Calculated properties

Compound & Symmetry & System & Theory & Remark & Isotropic ¹⁹⁷Au hyperfine coupling a [MHz] & Axial ¹⁹⁷Au hyperfine coupling b (A∥ = a + 2b) [MHz] \\
\hline
diamond cubic Si & Fd-3m & Au on Si's site next to C on Si's site, charge -1, spin 1, about C3v symmetry, nucleus: Au with 1 C at 2.26 Å and 3 Si at 2.46 to 2.47 Å, part of the defect and with the most spin & DD-PBE0 on HSE06 geometries & transition-metal guests' couplings missed their lab check; the orbital term is left out, and may be large & -28.7 & -7.14 \\